Simulation summary

compound & space group & case & functional & remark & result & experiment \\
\hline
BaO6PbTi2 & I4mm, tetragonal & point defect Zr_Ti, 1 in 6 & PBEsol & - & ΔE_sub -0.70 eV & - \\
NaCl-type AsY & - & neutral point defect V_Y, 32-atom cell & PBEsol & - & average DOS within approximately ±0.4 eV of the Fermi level 0.277 states/eV per atom & - \\
CGeSi2 & P-4m2, tetragonal & - & rev-vdW-DF2 & - & compression modulus 114 GPa & - \\
HfI4 & P2/c, monoclinic & - & PET-MAD-S 1.6+D3(BJ) (machine-learned potential) & - & formation energy per atom -1.34 eV/atom & HfI4 (C2/c): formation enthalpy = -493.7 kJ/mol (298.15 K) \\
MoNbW & P3m1, trigonal & - & PBE & - & average DOS within approximately ±0.4 eV of the Fermi level 0.514 states/eV per atom & - \\
Ga4N3P & P-43m, cubic & point defect S_P, 1 in 4 & PET-MAD-S 1.6 (machine-learned potential) & - & ΔE_sub -1.09 eV & - \\
HfGe5N4O6 & Cm & - & r²SCAN+rVV10 & - & formation energy per atom -1.24 eV/atom & - \\
Bi2Li9Sb & Immm, orthorhombic & (001) surface, 14.0 Å film & r²SCAN+D3(BJ) & - & conduction band minimum below the vacuum level 2.81 eV & - \\
Cd2ClP & R3m, rhombohedral & (11-20) surface, 4.3 Å film & PBEsol & - & conduction band minimum below the vacuum level 3.75 eV & - \\
Ni & Fm-3m, cubic & (311) surface, 8.3 Å film & MEAM (force field) & - & surface energy γ 2.01 J/m2 & Ni (Fm-3m): mean surface energy = 1.82 J/m² \\
HfZr2Si3O12 & P2 & - & SevenNet-0 (machine-learned potential) & - & polycrystalline shear modulus in the Voigt-Reuss-Hill approximation 24.47 GPa; Hill-averaged Young's modulus 62.72 GPa; highest Γ-point phonon frequency of the simulation cell 1049 1/cm; mixing energy relative to HfSiO4 and ZrSiO4 in the P2 structure -0.807 meV/atom; ν (Hill average) 0.281; longitudinal acoustic velocity (polycrystalline average) 4.747 km/s & - \\
C15 HfV2 & - & point defect W_V, 1 in 16 & r2SCAN & doubtful & average DOS within approximately ±0.4 eV of the Fermi level 1.580 states/eV per atom & - \\
tapiolite FeO6Ta2 & - & (100) surface, 4.8 Å film & PET-OMat-S (machine-learned potential) & - & surface energy γ 0.90 J/m2 & - \\
In2Al2As3Sb & Pmm2 & - & PW91 & - & calculated band gap 0.48 eV & - \\
hexagonal diamond Si & P63/mmc & - & GFN1-xTB (tight binding) & - & compression modulus 83 GPa & Si (diamond, Fd-3m): bulk modulus = 99 GPa \\
rocksalt NZr & - & (110) surface, 11.4 Å film & LDA & - & average DOS within approximately ±0.2 eV of the Fermi level 0.397 states/eV per atom & - \\
Al3AuLa & I4mm, tetragonal & point defect Zn_Al (4-fold site), 1 in 15 & revPBE & - & average DOS within approximately ±0.4 eV of the Fermi level 0.332 states/eV per atom & - \\
InAs & - & (110) film, about 9 Å thick, with Sb for the outermost As & PBEsol & - & mean nearest-neighbour (NN) spacing 2.651 Å; vertical distance between the top and bottom atoms 7.558 Å; nearest-neighbor distance between a substituted site and the rest of the film 2.764 Å & - \\
NbP3Ta2 & Amm2, orthorhombic & (010) surface, 6.6 Å film & PET-OMAD-S (machine-learned potential) & doubtful: the cells may differ in a second way, such as a distortion that only some of them made, so their differences needn't come from the stated change & surface energy γ 2.43 J/m2 & - \\
Al4Sb3As & P-43m & - & GW (G0W0@PBE) & - & calculated band gap 1.30 eV & - \\
zincblende GeSi & - & point defect Bi_Si, 1 in 27 & PBE & doubtful: it includes the strain energy of another functional's geometry & ΔE_sub 1.41 eV & - \\
LaPt3Si & Pm & - & r2SCAN & - & average DOS within approximately ±0.4 eV of the Fermi level 0.480 states/eV per atom & - \\
GaInSb2 & - & (11-20)-oriented film, about 9 Å thick, with P for the outermost Sb & LDA & - & calculated band gap 1.05 eV & - \\
CuScSi & P31m, trigonal & point defect Ti_Sc, 1 in 9 & PBEsol & - & lattice parameter a 6.288 Å; lattice constant c 3.895 Å; mean dopant–neighbour distance over the 15 closest atoms 2.933 Å; change in average atomic volume -1.392 % & - \\
NbIr3 & - & (111) film, about 9 Å thick, with Co for the outermost Ir & PBEsol & - & magnetic moment 0.43 Bohr magnetons per atom & - \\
tetragonal As2BaFe2 & I4/mmm, tetragonal & (101) surface, 11.3 Å film & PBE & doubtful & average DOS within approximately ±0.2 eV of the Fermi level 1.170 states/eV per atom & - \\
NbW4 & I4/mmm, tetragonal & - & PBEsol & without LO-TO splitting & highest-frequency Γ mode without LO–TO splitting 255 1/cm & - \\
CdSe4TiZn & I-4, tetragonal & point defect In_Cd, under -3% of biaxial strain in the (001) plane, 1 in 5 & PBEsol & doubtful & net spin magnetisation per cell 0.107 Bohr magnetons; largest atomic spin magnetic moment 0.021 Bohr magnetons & - \\
TaNb & Cmmm & (010) surface, 9.3 Å film & PBEsol & - & surface energy γ 2.44 J/m2 & - \\
SnGe3 & R3m & (11-20) surface, 8.5 Å film, hydrogen-capped & PBE & - & ionization energy 4.51 eV & - \\
CoCuV & Imm2, orthorhombic & (010) surface, 3.5 Å film & PBEsol & - & vacuum work function 4.57 eV & - \\
α-quartz O2Si & - & (0001) surface, 7.3 Å film & r2SCAN & - & ionization energy 8.77 eV & O2Si (amorphous): ionisation energy = 9.4 eV \\